PtCo2Si6 (Immm) | GGA-PBEsol | E_form: -0.55 eV per atom
Cs₂Ni₂O₃ (P2₁/c) | r²SCAN | largest single-site spin moment (m_max): 1.290 Bohr magnetons
SnSiO4 (C2), +1% biaxial strain in the (010) plane | MACE-MPA-0 (machine-learned potential) | strain energy Es: 0.453 meV/atom | mean in-plane normal stress in the tension-positive convention: 0.394 GPa
GaIn2BN4 (Cm) | GW (G₀W₀@PBE) | computed E_gap: 0.86 eV
SnNb₂CGe₂ (I-4m2) | r²SCAN | computed E_gap: 0.00 eV
KLuF₄ (R-3m) | GGA-PBEsol (remark: doubtful) | V/N: 14.9 Å³/atom
fcc Ir (Fm-3m) | GGA-PBEsol | B0: 391 GPa; vs experimental value: bulk modulus = 370.37 GPa (cubic, 298 K)
InGaAlN₃ (P3m1), +3.6% [0001] uniaxial strain | HSE06@PBE | computed smallest valence-to-conduction band gap at the same k-point: 1.226 eV
chalcopyrite LiInSe₂ | SevenNet-l3i5 (machine-learned potential) | V/N: 27.2 Å³/atom
Ge4S2SeTe (Pm) | rev-vdW-DF2 | V/N: 23.6 Å³/atom
InGaP₂ (Pmn2₁), under biaxial strain of -1.5% in the (001) plane | GGA-PBE | V/N: 23.1 Å³/atom
InGa3Al2P6 (Cm) | MACE-MPA-0 (machine-learned potential) | B0: 83 GPa
Hf4CN3 (Pmmm) | GGA-PBE | a-axis lattice constant: 3.234 Å | lattice parameter b: 4.550 Å | lattice parameter c: 6.463 Å | mass density: 13.41 g/cc | nearest-neighbor distance averaged over all atoms: 2.268 Å
HfPt2SSe5, sheet | PW91 | computed E_gap: 0.76 eV
α-Zr (P63/mmc), -3.6% biaxial strain in the (0001) plane | r²SCAN (remark: without LO-TO splitting) | highest optical phonon frequency at Γ: 162 cm-1
Ir2GeSi (P21) | GGA-PBE | computed E_gap: 0.00 eV